{"formula": "single-layer SnS-type Sn₂STe with upper Sn/S and lower Sn/Te atoms", "case": "uniform polarization reversal at fixed lattice, at the transition state", "xc": "r²SCAN+rVV10", "remark": "not checked against measurements", "shortest Sn-S distance (Sn with 5 neighbors) [Å]": 2.54, "longest Sn-S distance (Sn with 5 neighbors) [Å]": 3.56, "shortest Sn-Te distance (Sn with 5 neighbors) [Å]": 2.88, "longest Sn-Te distance (Sn with 5 neighbors) [Å]": 3.21}